First-principles data

Pt4Y5 (space group #12) by r2SCAN meta-GGA → average DOS within approximately ±0.4 eV of the Fermi level 0.679 states/eV per atom